DFT results

Hf2CrPt (space group #123) / DFT-r2SCAN / lattice parameter along the a axis 3.285 Å / c lattice constant 6.403 Å / density 14.52 g/cm³ / ⟨d_NN⟩ 2.807 Å
PbS (space group #186) / r2SCAN+rVV10 / lattice parameter along the a axis 3.978 Å / c lattice constant 17.19 Å / density 6.745 g/cm³ / ⟨d_NN⟩ 2.682 Å / distance from lead to the closest atom in its first coordination shell 2.682 Å / longest Pb–neighbour distance in the first coordination sphere 2.682 Å; vs experimental value: PbS (Fm-3m): density = 7.597 g/cm³